Formula	System	Theory	Remark	(+1/0) charge transition level above the VBM of amorphous InGaZnO₄ [eV]
H added to a Ga vacancy near the interface of amorphous SiO₂ on amorphous InGaZnO₄	depth in a-InGaZnO₄ = 2.6 Å, relative to interface 1	TASK	one site in one model; the glass itself may hold the carrier; the same calculation in HSE06 missed its lab check	0.54